| Formula | System | Theory | Remark | Thermochemical reaction threshold ΔE(0 K) [eV] |
|---|---|---|---|---|
| the gas-phase ion-pair formation e⁻ + GeMe2F2 → GeMeF2⁻ + CH3⁺ + e⁻ | - | CCSD(T)//ωB97X-D3(BJ) | not checked against measurements | 10.87 |
| gas-phase dissociative electron attachment e⁻ + GeCl3(OEt) → GeCl2(OEt)⁻ + Cl | - | B2GP-PLYP-D3(BJ)//ωB97X-D3(BJ) | not checked against measurements | 0.40 |
| the gas-phase dissociative ionization e⁻ + C3F6 → C2F3 + CF3⁺ + 2 e⁻ | parent molecule: hexafluoropropene | B2GP-PLYP-D3(BJ)//ωB97X-D3(BJ) | this method's mean absolute error is over its lab check's limit | 13.70 |
| electron-attachment-induced cleavage of vapor-phase TaI2 into neutral TaI and the atomic iodine anion | - | r2SCAN-D4//ωB97X-D3(BJ) | not checked against measurements; a ground state's spin is unsure | 0.95 |
| gas-phase dissociative electron attachment e⁻ + Nb(NtBu)Br2 → Nb(NtBu)Br + Br⁻ | - | ωB97M-V//ωB97X-D3(BJ) | not checked against measurements | 1.00 |
| the gas-phase ion-pair formation e⁻ + GeF4(NHMe2) → GeF3(NHMe2)⁺ + F⁻ + e⁻ | - | PBE0-D3(BJ)//ωB97X-D3(BJ) | not checked against measurements | 8.42 |
| reaction ReO3F(g) + e⁻ → ReO3⁺(g) + F(g) + 2e⁻ | - | r2SCAN-D4//ωB97X-D3(BJ) | not checked against measurements | 16.11 |
| gas-phase dissociative electron attachment e⁻ + Ga(OMe)3 → Ga(OMe)2 + OCH3⁻ | - | r2SCAN-D4//ωB97X-D3(BJ) | not checked against measurements | 2.01 |